Computed values

Calculations on hexagonal KSrCO3F (space group P-6m2) with r²SCAN (remark: without LO-TO splitting) yield a highest-frequency Γ mode without LO–TO splitting of 1441 cm^-1.